First-principles data

m-ZrO2, (Nb(Zr)–Sr(Zr)) defect complex, charge 0, spin 1/2, about C1 symmetry, nucleus: Zr with 7 O at 1.98 to 2.49 Å, 2.1 Å from the atom with the most spin / r2SCAN on HSE06 geometries (remark: this charge is never the stable one; the isotropic part is numerically unsure by about 3 MHz; the isotropic part lacks core polarization; in a test radical the isotropic part was over 25% off the all-electron value) / isotropic ⁹¹Zr HFCC 12.5 MHz
ordered Hf0.5Zr0.5O2 (space group Pc), (F(O)–Y(Hf)) defect complex, polar orthorhombic phase, Hf and Zr in alternate (001) planes, charge +1, spin 1/2, on the O site with 2 Hf and 1 Zr at a mean 2.11 Å, about C1 symmetry, nucleus: Zr with 7 O at 2.09 to 2.26 Å, 2.12 Å from the atom with the most spin / hybrid DFT (HSE06) (remark: a lower, rearranged state exists; the isotropic part is numerically unsure by about 3 MHz; the isotropic part lacks core polarization) / isotropic ⁹¹Zr HFCC 11.0 MHz